Calculated properties

Compound & Space group & Case & Method & Remark & Surface energy [J m⁻²] \\
\hline
SnTe$_2$(10-11) slab & P-3m1 & 9.3 Å film & LDA & doubtful: it includes the strain energy of another functional's geometry & 0.57 \\
Al$_4$FeMn(101) slab & P4/mmm & 11.3 Å film & WC & doubtful: it includes the strain energy of another functional's geometry & 2.30 \\
BiVO$_3$(100) slab & Pnma & 11.2 Å film & MS-B86bl & doubtful: it includes the strain energy of another functional's geometry & 0.81 \\
MgCN2 & Pnma & (010) surface, 6.5 Å film & LDA & doubtful: it includes the strain energy of another functional's geometry & 0.91 \\
Bi2SO6 & C2/c & (001) surface, 11.7 Å film & r²SCAN & - & 0.44 \\
Mg$_2$SSe(110) slab & I-42d & 10.2 Å film & HSE & - & 0.55 \\
SnPd$_7$P$_2$(110) slab & Fmmm & 4.0 Å film & r2SCAN+D3(BJ) & doubtful: it includes the strain energy of another functional's geometry & 1.55 \\
AgMnO4 & P21/c & (010) surface, 8.3 Å film & r2SCAN+rVV10 & doubtful: it includes the strain energy of another functional's geometry & 0.42 \\
Bi$_2$Ca$_2$Sr$_2$S(100) slab & I4/mmm & 12.9 Å film & BEEF-vdW & doubtful: it includes the strain energy of another functional's geometry & 0.62 \\
IrRb$_4$O$_4$(010) slab & C2/m & 6.5 Å film & HSE03 & doubtful: it includes the strain energy of another functional's geometry & 0.42 \\
Sn$_2$ZnHf$_6$(10-10) slab & P-62m & 6.6 Å film & GGA-PBEsol & - & 2.02 \\
La5Ga2 & C2/c & (001) surface, 8.7 Å film & vdW-DF-cx & doubtful: it includes the strain energy of another functional's geometry & 1.11 \\
Nb$_3$Ti$_3$Ge$_2$Si(10-10) slab & P-62m & 5.9 Å film & HSE & doubtful: it includes the strain energy of another functional's geometry & 2.52 \\
LaCaBa(100) slab & P4/nmm & 9.8 Å film & LDA & doubtful: it includes the strain energy of another functional's geometry & 0.58 \\
Fe$_4$Ge(110) slab & I4/m & 4.4 Å film & HSE12s & doubtful: it includes the strain energy of another functional's geometry & 2.10 \\
CuY$_2$Te(100) slab & Cmcm & 8.1 Å film & WC & doubtful: it includes the strain energy of another functional's geometry & 1.14 \\
ReInSr$_2$O$_6$(010) slab & P2$_1$/c & 11.5 Å film & GGA-PBEsol & - & 1.23 \\
AlZnPS(11-20) slab & R3m & 17.2 Å film & GGA-PBEsol & - & 0.75 \\
TaSiC$_2$(010) slab & Cm & 8.1 Å film & SOGGA & doubtful: it includes the strain energy of another functional's geometry & 2.21 \\
MoW$_2$Ta(110) slab & Fm-3m & 6.7 Å film & AM05 & doubtful: it includes the strain energy of another functional's geometry & 3.60 \\
Ga$_4$InPSb$_4$(11-20) slab & R3m & 4.3 Å film & r²SCAN & - & 0.39 \\
MoTi$_2$(001) slab & I4/mmm & 9.4 Å film & PET-OMAD-S (machine-learned potential) & - & 1.41 \\
Li2Nb2Se3S & P3m1 & (11-20) surface, 8.6 Å film & r²SCAN & - & 1.28 \\
Ni$_3$La$_2$Si$_2$(100) slab & C2/m & 9.5 Å film & LDA & doubtful: it includes the strain energy of another functional's geometry & 1.41 \\
Bi$_2$O$_2$Se(100) slab & C2/c & 12.4 Å film & r²SCAN & - & 0.20 \\
LaRuFeSi2 & I-4m2 & (100) surface, 4.1 Å film & PBEsol+SOC & - & 2.02 \\
InCoIrHf(110) slab & F-43m & 9.0 Å film & SevenNet-l3i5 (machine-learned potential) & - & 1.17 \\
InCu$_5$(100) slab & Cmmm & 5.7 Å film & r²SCAN & - & 1.37 \\
Zn$_2$BeMgTe$_4$(11-20) slab & P3m1 & 6.4 Å film & GGA-PBEsol & - & 0.31 \\
Ta$_3$HfSi$_2$(110) slab & Fmm2 & 4.4 Å film & GGA-PBEsol & - & 2.46 \\
BaMg2Au & R3m & (11-20) surface, 9.6 Å film & HSE & doubtful: it includes the strain energy of another functional's geometry & 0.60 \\
hcp Ba(10-10) slab & - & 7.5 Å film & HSE03 & doubtful: it includes the strain energy of another functional's geometry & 0.34 \\